Calculated properties

clean (0001) facet of Ru, reaction Zr(NMe2)4 → Zr(NMe2)3* + NMe2* (Zr(NMe2)4 = tetrakis(dimethylamido)zirconium), 1.01 nm² surface unit cell, gas-phase pressure of 10 Pa by transition-state theory on optB88-vdW//r2SCAN+rVV10 (remark: r2SCAN+rVV10 missed its lab check on sticking probabilities; crowded by its periodic images; the product can fall back, so it assumes a further step that takes 1 s; with estimated vibrations) → log10(net TOF / s⁻¹) at 150 °C, without competing reactions 1.2, log10(net TOF / s⁻¹) at 250 °C, without competing reactions 1.0, log10(net TOF / s⁻¹) at 350 °C, without competing reactions 0.8, log10(net TOF / s⁻¹) at 450 °C, without competing reactions 0.7
non-crystalline Si₃N₄ with 4.3 surface NH₂ and 4.3 surface NH per square nanometer, reaction N-H* + Ru(EtCp)2 → N-Ru(EtCp)* + EtCpH (Ru(EtCp)2 = bis(ethylcyclopentadienyl)ruthenium) at a full inhibitor layer of butanoic acid (bound by nPrCOOH + NH2* → C4H7O2* + NH3; 4.3 per nm²), less one molecule per cell,, 1.16 nm² surface unit cell, gas-phase pressure of 10 Pa by transition-state theory on optB88-vdW//r2SCAN+rVV10 (remark: not checked against measurements; an unconfirmed saddle; its edge-sharing tetrahedra may be unusually reactive; one patch of a glass that a learned potential made; the separated products may be too high; the slab has a lower form; with estimated vibrations) → log10(net TOF / s⁻¹) at 150 °C, without competing reactions -35.3, log10(net TOF / s⁻¹) at 250 °C, without competing reactions -28.8, log10(net TOF / s⁻¹) at 350 °C, without competing reactions -24.4
a-SiO₂ (4.1 OH/nm²), reaction O-H* + Mo(MeCp)(CO)2(NO) → O-Mo(CO)2(NO)* + MeCpH (Mo(MeCp)(CO)2(NO) = dicarbonyl(methylcyclopentadienyl)(nitrosyl)molybdenum), 1.45 nm² surface unit cell, gas-phase pressure of 10 Pa by transition-state theory on HSE06-D3(BJ)//r2SCAN+rVV10 (remark: r2SCAN+rVV10 missed its lab check on sticking probabilities; one patch of a glass that a learned potential made; the slab has a lower form) → log10(net TOF / s⁻¹) at 150 °C, without competing reactions -8.4, log10(net TOF / s⁻¹) at 250 °C, without competing reactions -6.9, log10(net TOF / s⁻¹) at 350 °C, without competing reactions -6.0, log10(net TOF / s⁻¹) at 450 °C, without competing reactions -5.3
clean (110) facet of W, reaction [C6H13S]* + HfCp(NMe2)3 → NMe2* + [C6H13S]Hf(C5H5)(NMe2)2 (HfCp(NMe2)3 = (cyclopentadienyl)tris(dimethylamido)hafnium) at a full inhibitor layer of hexanethiol (bound by HexSH → C6H13S* + ½ H2; 6.1 per nm²), 1.48 nm² surface unit cell, gas-phase pressure of 10 Pa by transition-state theory on r2SCAN+rVV10 (remark: not checked against measurements; from a constrained structure, not a true saddle; the final products' energy is unknown; with estimated vibrations) → log10(net TOF / s⁻¹) at 150 °C, without competing reactions -168.1, log10(net TOF / s⁻¹) at 250 °C, without competing reactions -137.4, log10(net TOF / s⁻¹) at 350 °C, without competing reactions -116.4
a-Al₂O₃ (7.2 OH/nm²), reaction O-H* + MoO2Cl2 → O-MoO2Cl* + HCl at a full inhibitor layer of acetic acid (bound by AcOH + OH* → C2H3O2* + H2O; 5.4 per nm²), less one molecule per cell,, 1.11 nm² surface unit cell, gas-phase pressure of 10 Pa by transition-state theory on HSE06-D3(BJ)//r2SCAN+rVV10 (remark: not checked against measurements; one patch of a glass that a learned potential made; the reference layer relaxed to a lower form; the slab has a lower form; with estimated vibrations) → log10(net TOF / s⁻¹) at 250 °C, without competing reactions -1.6, log10(net TOF / s⁻¹) at 400 °C, without competing reactions -1.4, log10(net TOF / s⁻¹) at 550 °C, without competing reactions -1.3